Q: What does PBE give for the (10-12) surface of Au<sub>3</sub>La<sub>2</sub>Si<sub>3</sub>Sr in P-6m2?
A: The surface energy is 1.06 J/m².

Q: What does HSE06 give for AcHKSb in P4/nmm?
A: The computed minimum direct band gap is 0.31 eV.

Q: What does r2SCAN give for BiF<sub>7</sub>Hf in P2<sub>1</sub>?
A: The formation energy per atom is -3.40 eV per atom.

Task: estimate the r2SCAN+rVV10 result for F<sub>4</sub>LaNbO<sub>2</sub> in P6<sub>3</sub>/m.
Answer: cell volume per atom 14.3 Å^3/atom

Q: What does r2SCAN give for O<sub>7</sub>P<sub>2</sub>Zn<sub>2</sub> in P2<sub>1</sub>/c?
A: The ρ is 4.20 g/cm³, the energy relative to competing phases is -15 meV/atom and the atomization energy per atom is 4.87 eV per atom.
In the lab, O7P2Zn2 (α, C2/c) shows a density of 4.1 g/cm³ (directly measured density).

Task: estimate the PBE result for CN<sub>2</sub>Nb<sub>2</sub>Sr in P-3m1.
Answer: formation energy per atom -0.83 eV per atom

Task: estimate the r2SCAN result for H<sub>4</sub>Li<sub>3</sub>Na in Pm-3m.
Answer: formation energy per atom -0.37 eV per atom

Q: What does r2SCAN give for LiN<sub>2</sub>Ta in I4<sub>1</sub>/amd?
A: The net magnetization is 0.00 μB/atom.

Task: estimate the PBE result for AcRh in Pm-3m.
Answer: cell volume per atom 25.7 Å^3/atom

Task: estimate the r2SCAN+rVV10 result for half-Heusler RuSbZr.
Answer: cell volume per atom 20.8 Å^3/atom

Q: What does r2SCAN+rVV10 give for CsCl-type MoTa?
A: The net magnetization is 0.00 μB/atom.

Q: What does r2SCAN give for Li6O(O2)2 in P-3m1?
A: The net magnetization is 0.00 μB/atom.

Q: What does HSE06 give for Ag<sub>3</sub>Te<sub>4</sub>V in P-43m?
A: The computed bandgap energy is 1.21 eV.

Q: What does r2SCAN energies of spin-polarised determinants give for the NV defect in diamond (charge state −1, back Si)?
A: The energy of the S = 0 state relative to the S = 1 state is 0.25 eV.

Task: estimate the r2SCAN result for interstitial H in Dy2MgPd2 in P4/mbm (remark: 4f moments left out).
Answer: interstitial hydrogen binding energy 0.56 eV, effective volume of one added hydrogen atom -2.2 Å^3 and M<sub>tot</sub>(host cell + one H atom) − M<sub>tot</sub>(host cell) 0.00 μB

Task: estimate the VASP (PBEsol with hybrid band edges) result for GaP doped to 10^18.5 cm⁻³ with magnesium, grown at 700 °C in 10^−2 bar of hydrogen with the anion chemical potential a fraction 0.2 of the way from the anion-poor to the anion-rich limit, and subsequently annealed at 500 °C.
Answer: log10 of the hole concentration in cm⁻³ 17.30, log10 of the solid solubility limit in atoms/cm³ 16.93 and supersaturation Δμ 0.329 eV

Q: What does PBE give for BaLa<sub>4</sub>Y<sub>5</sub> in P-6m2?
A: The maximum on-site magnetic moment is 0.11 μB, the saturation magnetic polarisation J<sub>s</sub> is 0.01 T, the absolute spin polarisation at the Fermi level is 5 % and the FM stabilisation energy against the most favourable competing order is 1 meV per magnetic atom.

Task: estimate the HSE06 result for ZnBe2O3 in Imm2.
Answer: computed minimum direct band gap 5.17 eV

Task: estimate the PBE result for the H<sub>2</sub>N–Si(μ-NH)Si–OH dimer structure strained by +0.5%.
Answer: E<sub>strain</sub> + E<sub>steric</sub> -0.09 eV per dimer

Q: What does r2SCAN give for BiLaPd in F-43m?
A: The formation energy per atom is -1.10 eV per atom.

Q: What does PBE give for In<sub>5</sub>Lu<sub>3</sub> in Cmcm?
A: The ρ is 9.11 g/cm³, the energy relative to competing phases is 11 meV/atom, the atomization energy per atom is 3.37 eV per atom and the density of states at the Fermi level is 0.47 per eV per atom.

Q: What does HSE06+D3 give for AlCdGaTe<sub>4</sub> in I-4?
A: The net magnetization is 0.00 μB/atom.

Task: estimate the r2SCAN result for MoSb<sub>2</sub>Ti<sub>2</sub> in I4/mmm.
Answer: ρ 6.80 g/cm³, energy relative to competing phases 147 meV/atom, atomization energy per atom 4.32 eV per atom and density of states at the Fermi level 0.63 per eV per atom

Q: What does HSE06 give for HfO<sub>8</sub>Te<sub>3</sub> in Ia-3?
A: The computed minimum direct band gap is 5.23 eV.

Task: estimate the r2SCAN result for La<sub>2</sub>N in R-3m.
Answer: maximum on-site magnetic moment 0.09 μB, saturation magnetic polarisation J<sub>s</sub> 0.11 T, absolute spin polarisation at the Fermi level 28 % and FM stabilisation energy against the most favourable competing order 39.4 meV per magnetic atom

Q: What does PBE give for alpha-CTa<sub>2</sub>?
A: The net magnetization is 0.00 μB/atom.

Q: What does r2SCAN give for SrSbF5 in Pbcm?
A: The ρ is 4.66 g/cm³, the energy relative to competing phases is -32 meV/atom and the atomization energy per atom is 4.52 eV per atom.

Task: estimate the HSE06 result for threefold vacancy beside Ti in polar HfO2 at Δμ(O) = −4.5 eV (remark: Fermi level 2 eV below the conduction edge).
Answer: ΔE<sub>f</sub> 1.82 eV

Task: estimate the r2SCAN+rVV10 result for TlOCl in Pmmn.
Answer: ρ 6.78 g/cm³, energy relative to competing phases -1 meV/atom and atomization energy per atom 3.06 eV per atom

Task: estimate the VASP (PBEsol) result for CuGaSe<sub>2</sub> doped to 10^19 cm⁻³ with lithium and prepared at a growth temperature of 600 °C, a copper share of 1 and an anion share of 1 (remark: a lower limit).
Answer: log10 of the solid solubility limit in atoms/cm³ 21.50

Q: What does r2SCAN give for the (051) surface of GePdTm in Imm2?
A: The surface energy is 1.47 J/m².

Task: estimate the r2SCAN result for the (10-11) surface of PPd<sub>2</sub> in P-62m.
Answer: surface energy 0.81 J/m²